First-principles data

According to HSEsol, Sc2AlBiO6 (R3, No. 146) has a calculated band-gap energy of 3.9 eV.
At the DFT (PBE) level, ordered W0.5Mo0.5O3 (P4mm, No. 99) shows a calculated band-gap energy of 0.2 eV.
According to DFT (PBE), GaBP2 (P3m1, No. 156) (uniaxial strain ε = +2% along [0001]) has a calculated band-gap energy of 0.3 eV.
According to HSE06@PBE, In2AlSb3 (I-4m2) (+0.5% biaxial strain in the (001) plane) has a calculated band-gap energy of 0.7 eV.
At the DFT (PBE) level, HfGeO4 (P-4m2, No. 115) (under an applied pressure of 3 GPa) shows a calculated band-gap energy of 1.0 eV.
According to DFT (PBEsol), NiPd (Pm-3m) has a calculated band-gap energy of 0.0 eV.
According to rev-vdW-DF2, Cd2Si2P3I3 (Cm, No. 8) (under an applied pressure of 2 GPa) has a calculated band-gap energy of 0.0 eV.
According to vdW-DF-cx, ZrTi6N7 (C2/m) has a calculated band-gap energy of 0.0 eV.